formula & space group & functional & result \\
\hline
monoclinic TiTe$_2$S & P2$_1$/m & r2SCAN+D3(BJ) & electronic density of states near the Fermi level (within about 0.2 eV) 0.247 states/eV per atom \\
rhombohedral CsKScInCl$_6$ & R3 & PBE0 & calculated bandgap 4.6 eV \\